Calculated properties

RPA, on RPBE's structures gives the monoclinic GeRhTe (100) surface (P2₁/c) (sites: 1) an O adsorption energy (RPA) of 1.07 eV, an OH adsorption energy E_ads calculated within the random-phase approximation (RPA) of 0.68 eV and an E_ads(O) − E_ads(OH) (RPA) of 0.39 eV.